r2SCAN+rVV10 gives ZnHgMg₂Te₄ [Pmm2] a calculated band gap of 1.42 eV.

HSE06 predicts that CrB-type VB (uniaxial [010] strain of -2.4%, laterally clamped) has a calculated band gap of 0.00 eV. When unstrained VB (Cmcm) is measured, the band gap is 0 eV (metallic, no gap).

r2SCAN+SOC gives InPd₅ [P6̄m2] (lattice parameters set to Ag₅In values) a calculated band gap of 0.00 eV.

WC predicts that Sc2GaAlN4 [P4/mmm] has a calculated band gap of 0.31 eV.

HISS gives SnGe₂SiS₈ [P4̄] a calculated band gap of 4.32 eV.

HSE06 predicts that MgRhZn [Amm2] (+3% biaxial strain in the (100) plane) has a calculated band gap of 0.00 eV.

HSEsol predicts that TaAs [I41md] (at 12 GPa) has a calculated band gap of 0.00 eV.

PBEsol gives MoPt2Al [P4/mmm] a calculated band gap of 0.00 eV.

r2SCAN50 predicts that wurtzite AlP ((0001) in-plane biaxial strain of -1.6%) (remark: doubtful: the k-points may have missed a band edge, or a crossing of bands) has a calculated band gap of 4.93 eV. Experimentally, unstrained AlP (phase not stated) has a band gap of 2.45 eV (approximate).

LDA (VWN) gives PbCsI₃ [R3̄c] a calculated band gap of 1.62 eV.

PBEsol gives cuprite (Cu₂O) (uniaxial [110] strain of +3%, laterally clamped) a calculated band gap of 0.47 eV. Experiment gives unstrained Cu2O (cuprite, Pn-3m) a band gap of 2.06 eV.

LDA (VWN) gives TaGe₂ [Fddd] a calculated band gap of 0.00 eV. Experimentally, TaGe2 (phase not stated) has a band gap of 0 eV (metallic, no gap).